Calculated properties

Crystal	Space group	Case	Method	Remark	Formation energy [eV]
ScBi2SbTe6	Cm	neutral Bi-on-Te antisite (site 1 of 6), 30-atom cell, from the pure elements	SevenNet-0 (machine-learned potential)	doubtful: it includes the strain energy of another functional's geometry	0.7
NbTaC	P3m1	V(C)× defect, 27-atom cell, μi = μi(pure element)	PET-MAD-S 1.6 (machine-learned potential)	-	2.7
BAlAsSb	Pmm2	Sb(As)× defect, 32-atom cell, μi = μi(pure element)	PET-OMAD-S (machine-learned potential)	-	0.6
xenotime-type lutetium phosphate	-	V(Lu)× defect, 36-atom cell, μi = μi(pure element)	GGA-PBEsol	-	15.3
TaCoW2	F-43m	neutral Ta vacancy, 32-atom cell, from the pure elements	r2SCAN meta-GGA	not the ground state	3.7
Al₂RhRu	P4/mmm	V(Ru)× defect, 32-atom cell, μi = μi(pure element)	GGA-PBE	doubtful: it includes the strain energy of another functional's geometry	1.7
PbSi₂C₃	P6₃mc	V(Pb)× defect, 36-atom cell, μi = μi(pure element)	GGA-PBEsol	doubtful	-0.3
ordered Ge₀.₅Si₀.₅O₂	I4̄	V(O)× defect, 30-atom cell, μi = μi(pure element)	GGA-PBE	-	3.8
ordered In₀.₅Al₀.₅N	P3m1	Alᵢ× defect, 36-atom cell, μi = μi(pure element)	BLYP	doubtful: it includes the strain energy of another functional's geometry	5.1
InGaAlAs3	P1	neutral Al-on-Ga antisite (site 2 of 2), 24-atom cell, from the pure elements	GGA-PBE	-	-0.3
Ta6NbRu5Cu2	Pm	neutral Cu-on-Ru antisite (site 5 of 5), 28-atom cell, from the pure elements	GGA-PBEsol	-	1.2
WSiC2	P63mc	neutral Si vacancy, 32-atom cell, from the pure elements	SevenNet-l3i5 (machine-learned potential)	-	4.9